First-principles data

ZrPd4Al3 in R-3m | PET-OMat-S (machine-learned potential) | bulk modulus K 138 GPa
Nb2Co3Al in P63/mmc | r2SCAN | bulk modulus K 222 GPa
Ta7Ir6 in R-3m | PET-OMat-S (machine-learned potential) | bulk modulus K 261 GPa
SrFeRuO6 in P312 | r2SCAN | bulk modulus K 112 GPa
Pt2AgIrCu4Al12 in Cm | SevenNet-l3i5 (machine-learned potential) | bulk modulus K 112 GPa
In2Ga3Al2N7 in Cm | MACE-MPA-0 (machine-learned potential) | bulk modulus K 152 GPa
Mg3Y3Ir2Au in P-62m | MACE-MPA-0 (machine-learned potential) | bulk modulus K 85 GPa
Ba3In2BiSb3 in Cm | MACE-MPA-0 (machine-learned potential) | bulk modulus K 25 GPa
HgZn4S3Te2 in R3m | SevenNet-l3i5 (machine-learned potential) | bulk modulus K 52 GPa
Na4NiPtSe4 in Cm | MACE-MPA-0 (machine-learned potential) | bulk modulus K 34 GPa
CrCo4 in I4/m | SevenNet-0 (machine-learned potential) | bulk modulus K 140 GPa
TiPd2Au4 in C2/m | PBEsol | bulk modulus K 186 GPa